PBE gives TiMnNi2Ga2 (P63/mmc) a ρ_calc of 7.49 g/cm3, a signed distance to the hull of all other phases (positive above) of 17 meV/atom, a cohesive energy per atom of 4.39 eV atom⁻¹ and a D(EF) of 0.53 per eV per atom. r²SCAN+rVV10 gives NaBaVO4 (Cc, No. 9) a magnetization M of 0.00 μB per atom. PBE predicts that K3NaCr2O10 (C2/m, No. 12) (NSP calculation) has a calculated band-gap energy of 0.82 eV. PBE+U gives SrCoF5 (C2/c, No. 15) a ΔEf of -3.08 eV atom⁻¹. r2SCAN predicts that Li6IrPt2 (R-3m, No. 166) has a magnetization M of 0.00 μB per atom. As measured, LiMnCrF6 (trigonal, P321) has a density of 3.698 g/cm³ (X-ray density). PBE predicts that LiMnCrF6 (C2/c, No. 15) has a ρ_calc of 2.86 g/cm3, a signed distance to the hull of all other phases (positive above) of 30 meV/atom and a cohesive energy per atom of 4.43 eV atom⁻¹. HSE06 predicts that V2WO6 (P42/mnm) has a calculated direct gap Eg^dir of 2.14 eV. r²SCAN+rVV10 predicts that Rb2Tl2Al3F13 (C2/m, No. 12) has a G of 25 GPa and a Young modulus of 64 GPa. r²SCAN+D4 gives AgCuCl4 (P2/c, No. 13) (remark: the magnetic order is undecided) a site magnetic moment (max.) of 0.10 Bohr magnetons, a Js of 0.00 T, a magnitude of the spin polarisation P at the Fermi energy of 50 % and an energy advantage of parallel spin alignment over the best alternative arrangement of 0.1 meV per magnetic atom. PBE gives inverse Heusler Mn2CoGe (F-43m) a V/N of 11.8 Å³/atom. r2SCAN predicts that TlAl2PS6 (I422) has a ρ_calc of 2.92 g/cm3, a signed distance to the hull of all other phases (positive above) of 6 meV/atom and a cohesive energy per atom of 3.88 eV atom⁻¹. r²SCAN+U predicts that CoScAc2O6 (Fm-3m, No. 225) has an incompressibility of 190 GPa. r2SCAN predicts that Ag4Al2Si3O10 (Pmm2, No. 25) has a ρ_calc of 3.69 g/cm3, a signed distance to the hull of all other phases (positive above) of 145 meV/atom and a cohesive energy per atom of 5.42 eV atom⁻¹. r²SCAN+rVV10 gives CsMnHfAsS2 (Cmcm, No. 63) a V/N of 25.5 Å³/atom. spin-polarised G₀W₀@HSE06 (with PBE+U's spin-orbit coupling added) predicts that CdFeF4 (C2/c) (start: HSE06) has a fundamental gap from one-shot GW on top of HSE06 including spin–orbit effects of 3.82 eV, a conduction-band-edge exchange splitting ΔEex (G₀W₀/HSE06 + SOC) of 0.21 eV and an offset of the lowest unoccupied d level above the conduction band edge from HSE06-based G₀W₀ including spin-orbit coupling of 2.60 eV. When FeMoO4 (phase not stated) is measured, the formation enthalpy is -1075 kJ/mol (298 K). r²SCAN+U gives FeMoO4 (P-1) a ΔEf of -1.86 eV atom⁻¹. r²SCAN+rVV10 gives MgTe (Pnnm, No. 58) a magnetization M of 0.00 μB per atom. PBE predicts that LiMgMn2Te4 (I-4, No. 82) has a V/N of 31.7 Å³/atom. r2SCAN gives V2InN (P63/mmc) (no spin) a ΔEf of -0.70 eV atom⁻¹. r2SCAN gives La2Co3I (P-3m1, No. 164) a ρ_calc of 6.72 g/cm3, a signed distance to the hull of all other phases (positive above) of 2 meV/atom, a cohesive energy per atom of 4.39 eV atom⁻¹ and a D(EF) of 0.51 per eV per atom. r²SCAN+U predicts that CuVF8 (P21, No. 4) has a ρ_calc of 3.41 g/cm3 and a signed distance to the hull of all other phases (positive above) of 13 meV/atom. r²SCAN+D4 predicts that C2S2Cl4 (P21/c) has a V/N of 22.1 Å³/atom. HSE06 gives Cs3Sc2Br9 (R3m, No. 160) a calculated direct gap Eg^dir of 4.28 eV. r²SCAN+rVV10 gives CsCd2Sb2 (I4/mmm) a ΔEf of -0.35 eV atom⁻¹. r2SCAN predicts that LiCoSbO4 (Imma, No. 74) has a V/N of 11.0 Å³/atom. Experiment gives PbCl2 (orthorhombic, Pnma) a band gap of 4.88 eV (298 K). HSE06 predicts that PbCl2 (P-62m, No. 189) has a calculated band-gap energy of 3.78 eV. r²SCAN+rVV10 with independent particles and G0W0's gap, where absorption reaches 1 per μm gives spinel MgIn2Se4 (gap: G0W0, wavelength: 480, thickness: 500) (remark: 0.42 eV above the gap) a photon energy at which the absorption coefficient reaches 1 μm⁻¹ of 2.50 eV. a learned potential, which relaxed it where DFT didn't gives Ni8B4H3 (P-42m, No. 111) a MLIP-optimized volume of 7.35 Å³/atom, a formation energy ΔEf predicted by a machine-learned interatomic potential (MLIP) for its own relaxed structure of -0.139 eV atom⁻¹ and a MLIP E_hull (MLIP-relaxed structure) of 93 meV/atom. r²SCANh gives CaThH6 (P4/mmm, No. 123) a V/N of 9.6 Å³/atom. r2SCAN predicts that Tl3VO4 (I-42m, No. 121) has a magnetization M of 0.00 μB per atom. r2SCAN predicts that YMn3FeB (P6/mmm, No. 191) has a ΔEf of -0.09 eV atom⁻¹. PBE predicts that PrBi2O4I (P4/mmm, No. 123) (remark: 4f moments left out) has a magnetization M of 0.00 μB per atom.